Computed values

r2SCAN+rVV10, corrected for spin-orbit coupling predicts that cubic K2HgC4N4 [No. 227] has a heat of formation of -0.01 eV per atom. In experiments on it, the formation enthalpy is -32.2 kJ/mol.

RPA predicts that L12 Pt3Cr (geometry optimized with r2SCAN) has a heat of formation of -0.33 eV per atom.